Calculated properties

Hf2Si2O5N2 glass, one Ar atom, at one cell's bottleneck, in a ring of 3 Hf, 1 Si, 3 N and 1 O atoms, centred 2.22 Å from the nearest atom of the undisturbed glass, closest contact Ar to N 2.50 Å, at the transition state by r²SCAN+rVV10 (remark: a learned potential made the glass) → Bader effective charge of argon -0.04 e, largest shift in position of a host atom 0.45 Å, E_strain (glass) 1.02 eV
LaAlO3 glass, one Ar atom, at one cell's bottleneck, in a ring of 1 Al, 3 La and 4 O atoms, centred 1.14 Å from the nearest atom of the undisturbed glass, closest contact Ar to O 2.52 Å, at the transition state by r²SCAN+rVV10 (remark: a learned potential made the glass; bonds of the glass change) → Bader effective charge of argon -0.05 e, largest shift in position of a host atom 1.62 Å, E_strain (glass) 2.35 eV, residual network strain energy once the penetrant is removed 0.04 eV
an extra Ar atom in amorphous Ti35Al15N50, in one cell, at the most stable site, with nearby atoms Ti 2.44, Al 2.70, N 2.70, N 2.76, Ti 2.89, Ti 3.03 Å away by DFT-r2SCAN (remark: a most stable site has a host atom moved to another place, and a lower one may have been missed; a learned potential made the glass) → partial charge on argon from Bader analysis -0.12 e, approximate partial molar volume of argon (per atom) 6.8 Å3, ΔM_tot upon adding one Ar atom 0.18 μB, largest single-atom displacement in the host matrix (species: N) 3.01 Å